First-principles data

formula  system  functional  remark  formation energy of the -1 charge state [eV]
interstitial H near the interface of Al2O3 on cation-terminated In0.5Ga0.5As(001)  5.1 Å into the amorphous Al2O3 from interface 1, the upper cation-terminated (001) face of In0.5Ga0.5As against Al2O3, bonded to 1 O at charge +1, bonded to 2 Al at charge -1, Fermi level at the VBM of In0.5Ga0.5As, against H2 molecules  HISS  one site in one model; not checked against measurements  2.81